First-principles data

transition-state theory on r2SCAN+rVV10 gives a single Mo adatom on Cu(100) with Al in a quarter of its top layer (remark: not checked against measurements; the added element's arrangement is assumed) a site-to-site jump frequency per path along the easiest direction at 25 °C of 12000 s⁻¹, a site-to-site jump frequency per path along the easiest direction at 100 °C of 560000 s⁻¹, a site-to-site jump frequency per path along the easiest direction at 250 °C of 4.7e+07 s⁻¹ and a site-to-site jump frequency per path along the easiest direction at 400 °C of 5.4e+08 s⁻¹.

transition-state theory on RPBE with r2SCAN+rVV10's prefactor gives a single Sb adatom on bare TiN(100) (remark: the same calculation in r2SCAN+rVV10 missed its lab check on barriers; the program warned about an electronic state) a site-to-site jump frequency per path along the easiest direction at 25 °C of 5.3 s⁻¹, a site-to-site jump frequency per path along the easiest direction at 100 °C of 1200 s⁻¹, a site-to-site jump frequency per path along the easiest direction at 250 °C of 560000 s⁻¹ and a site-to-site jump frequency per path along the easiest direction at 400 °C of 1.7e+07 s⁻¹.

transition-state theory on RPBE with r2SCAN+rVV10's prefactor predicts that one Cu adatom on strained Ru(0001) (εxx = εyy = +3%) (remark: not checked against measurements; only a scale, as the barrier is under 3 kT) has a site-to-site jump frequency per path along the easiest direction at 250 °C of 1.7e+11 s⁻¹ and a site-to-site jump frequency per path along the easiest direction at 400 °C of 3.1e+11 s⁻¹.

transition-state theory on RPBE with r2SCAN+rVV10's prefactor predicts that one Cu adatom on strained W(110) (εxx = εyy = +3%) (remark: not checked against measurements) has a site-to-site jump frequency per path along the easiest direction at 25 °C of 1.7e+07 s⁻¹, a site-to-site jump frequency per path along the easiest direction at 100 °C of 1.5e+08 s⁻¹, a site-to-site jump frequency per path along the easiest direction at 250 °C of 1.7e+09 s⁻¹ and a site-to-site jump frequency per path along the easiest direction at 400 °C of 6.7e+09 s⁻¹.

transition-state theory on PBEsol predicts that a Rh adatom on Ir(110) (remark: the same calculation in r2SCAN+rVV10 missed its lab check on barriers) has a site-to-site jump frequency per path along the easiest direction at 25 °C of 0.026 s⁻¹, a site-to-site jump frequency per path along the easiest direction at 100 °C of 15 s⁻¹, a site-to-site jump frequency per path along the easiest direction at 250 °C of 20000 s⁻¹ and a site-to-site jump frequency per path along the easiest direction at 400 °C of 1.1e+06 s⁻¹.

transition-state theory on RPBE with r2SCAN+rVV10's prefactor predicts that a Mo self-adatom on Mo(110) with 25 at.% Si in the outermost layer (remark: not checked against measurements; the added element's arrangement is assumed) has a site-to-site jump frequency per path along the easiest direction at 25 °C of 0.069 s⁻¹, a site-to-site jump frequency per path along the easiest direction at 100 °C of 40 s⁻¹, a site-to-site jump frequency per path along the easiest direction at 250 °C of 56000 s⁻¹ and a site-to-site jump frequency per path along the easiest direction at 400 °C of 3.1e+06 s⁻¹.

transition-state theory on RPBE predicts that a Co self-adatom on Co(0001) with 25 at.% Ni in the outermost layer (remark: not checked against measurements; the added element's arrangement is assumed) has a site-to-site jump frequency per path along the easiest direction at 25 °C of 7.5e+07 s⁻¹, a site-to-site jump frequency per path along the easiest direction at 100 °C of 6.1e+08 s⁻¹, a site-to-site jump frequency per path along the easiest direction at 250 °C of 6.6e+09 s⁻¹ and a site-to-site jump frequency per path along the easiest direction at 400 °C of 2.5e+10 s⁻¹.